Calculated properties

compound & space group & theory & result \\
\hline
InZn$_2$Au$_4$ & No. 166 & DFT (r2SCAN) & maximum ρλ over the transport axes 13.6 ×10⁻¹⁶ Ω m² \\
AuCu$_2$Pd & No. 59 & DFT (r2SCAN) & maximum ρλ over the transport axes 12.0 ×10⁻¹⁶ Ω m² \\
Bi$_2$TiZr$_2$Sc & No. 107 & DFT (r2SCAN) & maximum ρλ over the transport axes 70.2 ×10⁻¹⁶ Ω m² \\
Ga$_2$Ni$_3$Hf & No. 194 & DFT (r2SCAN) & maximum ρλ over the transport axes 16.2 ×10⁻¹⁶ Ω m² \\
Ag5Au2Ge & Pbam & DFT (r2SCAN) & maximum ρλ over the transport axes 14.8 ×10⁻¹⁶ Ω m² \\
TiMn$_2$Na$_3$Se$_6$ & No. 12 & DFT (r2SCAN) & maximum ρλ over the transport axes 206 ×10⁻¹⁶ Ω m²; spin polarization of the current 100 % \\
GaRh$_2$Sr & No. 166 & DFT (r2SCAN) & maximum ρλ over the transport axes 21.5 ×10⁻¹⁶ Ω m² \\
GaSrBaGe & No. 38 & DFT (r2SCAN) & maximum ρλ over the transport axes 258 ×10⁻¹⁶ Ω m² \\
Ga$_2$GeSb & No. 122 & r2SCAN+rVV10 & maximum ρλ over the transport axes 16.1 ×10⁻¹⁶ Ω m² \\
Ba2SrPd4Bi3 & P-4m2 & r2SCAN+rVV10 & maximum ρλ over the transport axes 57.7 ×10⁻¹⁶ Ω m² \\
GaCdPr & No. 189 & DFT (r2SCAN) & maximum ρλ over the transport axes 190 ×10⁻¹⁶ Ω m² \\
Au$_4$Sr$_2$Ge$_3$As & No. 115 & DFT (r2SCAN) & maximum ρλ over the transport axes 33.2 ×10⁻¹⁶ Ω m² \\
CrB-type yttrium monosilicide & - & DFT (r2SCAN) & maximum ρλ over the transport axes 57.3 ×10⁻¹⁶ Ω m² \\
Zn$_6$ScLa$_5$ & No. 71 & DFT (r2SCAN) & maximum ρλ over the transport axes 20.9 ×10⁻¹⁶ Ω m² \\
Cr$_2$VC$_2$ & No. 63 & DFT (r2SCAN) & maximum ρλ over the transport axes 21.6 ×10⁻¹⁶ Ω m² \\
AgLi & No. 141 & DFT (r2SCAN) & maximum ρλ over the transport axes 11.2 ×10⁻¹⁶ Ω m² \\